DFT results

At the PBEsol level, the band of the rock of NH2 bonded to Si (one mode per cell) at the reacting site after the step N-MoCl4* + NH3 → N-MoCl3(NH2)* + HCl (earlier: MoCl5 binds at N-H and loses Cl as HCl; one surface proton had also moved) on β-Si3N4(0001) surface terminated with 6.0 NH2 and 6.0 NH per nm² (1.5 nm² cell) (remark: such values missed their lab check in r2SCAN+rVV10; the product may have lower forms; less sure, as it couples to atoms that were held) shows a harmonic frequency ω of 854 cm⁻¹.